First-principles data

GaSb (F-43m) with Zn on 3.12% of the Ga sites (5.5×10²⁰ cm⁻³) (periodic array of neutral dopants, at the undoped r2SCAN+rVV10 lattice) was studied in r2SCAN (remark: not checked against measurements), where its computed band gap change due to dopant-induced lattice strain alone equals 0.014 eV.